Task: estimate the scalar-relativistic ωB97M-V result for the Co–Ta pair (neutral atoms, isolated) (lowest-energy electronic solution found, vs. two non-interacting atoms) (remark: not checked against measurements).
Answer: interatomic potential at 0.3 Å 10741.9 eV, interatomic potential at 0.35 Å 7100.7 eV, interatomic potential at 0.4 Å 4784.1 eV, interatomic potential at 0.45 Å 3321.8 eV, interatomic potential at 0.5 Å 2372.4 eV and interatomic potential at 0.6 Å 1271.8 eV

Task: estimate the scalar-relativistic Hartree-Fock result for the Ne–Br pair (neutral atoms, isolated) (lowest-energy electronic solution found, vs. two non-interacting atoms) (remark: not checked against measurements).
Answer: interatomic potential at 2.8 Å 0.096 eV